First-principles data

| formula | system | theory | remark | result |
|---|---|---|---|---|
| thermal ALD of TiSi2 on Si-terminated C49-TiSi2(021) (axes a < c < b) from Ti(N(CH3)2)4, then SiH3Cl | doses: 10 Pa for 2 s then 100 Pa for 10 s, with 5 s purges | a mean-field microkinetic model on rev-vdW-DF2 (worse than guessing on published processes) | this model missed its lab check; the model has no sink for the precursor's carbon, so any that stays limits growth; saturation is unsure, as dense layers rebuild the surface; no growth of TiSi2, with solid Si3N4 favoured; that may be false, as this functional puts deposition too far uphill | net Si loading per cycle at T = 200 °C 0.00 atoms/nm²; net Ti loading per cycle at T = 200 °C 0.00 atoms/nm² |
| thermal ALD of WSi2 on Si-terminated tetragonal WSi2(112) using W(C6H6)2, SiHCl3 and H2 in sequence | doses: 10 Pa for 2 s then 100 Pa for 10 s then 100 Pa for 10 s, with 5 s purges | a mean-field microkinetic model on optB88-vdW//rev-vdW-DF2 (worse than guessing on published processes) | this model missed its lab check; the model has no sink for the precursor's carbon, so any that stays limits growth; some by-products' volatility is assumed; no growth of WSi2; that may be false, as this functional puts deposition too far uphill; the lack of growth may be false, as a ligand can't leave in the model | net Si loading per cycle at T = 100 °C 0.00 atoms/nm²; net W loading per cycle at T = 100 °C 0.00 atoms/nm² |
| Ta(CH3O)5/SiCl4/H2 thermal ALD of TaSi2 (dosed in that order) on Si-terminated TaSi2(10-12) | doses: 10 Pa for 2 s then 100 Pa for 10 s then 100 Pa for 10 s, with 5 s purges | a mean-field microkinetic model on optB88-vdW//rev-vdW-DF2 (worse than guessing on published processes) | this model missed its lab check; growth from the precursor alone may be false; the model has no sink for the precursor's carbon, so any that stays limits growth; saturation is unsure, as dense layers rebuild the surface; no growth of TaSi2, with solid C favoured; that may be false, as this functional puts deposition too far uphill | net Si loading per cycle at T = 100 °C 0.00 atoms/nm²; net Ta loading per cycle at T = 100 °C 0.00 atoms/nm² |